Task: estimate the hybrid DFT (HSE06) result for the O-vacancy pair (O_P–v_P) in zinc blende gallium phosphide (remark: O_P–v_P(-1) can rearrange into a lower defect; the host may rearrange around O_P–v_P(-1); O_P–v_P(-2) can rearrange into a lower defect; O_P–v_P can rearrange into a lower defect).
Answer: (-/2-) level relative to the valence band maximum 1.99 eV and (-/2-) level's depth below the conduction band minimum 0.25 eV

Task: estimate the r2SCAN with HSE06 band edges result for a missing P atom in AgPSr in P63/mmc.
Answer: (+/0) level relative to the valence band maximum 0.60 eV and (+/0) level's depth below the conduction band minimum 0.29 eV

Q: What does hybrid DFT (HSE06) give for a Br self-interstitial in BrO4Y3 in Cmcm (remark: further charges may be stable)?
A: The (+/-) level relative to the valence band maximum is 2.31 eV and the (+/-) level's depth below the conduction band minimum is 3.46 eV.

Task: estimate the DFT (r2SCAN) result for the vacancy-O pair (v_Si–O_i) in β-silicon nitride (remark: v_Si–O_i(+2) can rearrange into a lower defect; v_Si–O_i can rearrange into a lower defect).
Answer: (3+/2+) level relative to the valence band maximum -0.43 eV